First-principles data

[PBEsol] NiAl (Pm-3m), randomly placed Sb atoms on Al sites, 11.8 per 100 lattice sites, or 24% of the Al sites (remark: a cell changed shape, which a film might not allow): shortest Sb–Sb distance = 2.99 Å, d_min(Sb–Al) = 2.76 Å, d_min(Sb–Ni) = 2.45 Å, shortest Al–Al distance = 2.67 Å, d_min(Al–Ni) = 2.30 Å, shortest Ni–Ni distance = 2.60 Å